Calculations on diffusion of Cl along the Σ3 (112) symmetric tilt grain boundary with a [1-10] tilt axis in bcc W with GGA-PBEsol (remark: the same calculation in r2SCAN missed its lab check; metastable, as the host can rebuild around the defect) yield an energy change on segregation from the lowest-energy site in bulk W (negative if energetically favourable) of -0.69 eV.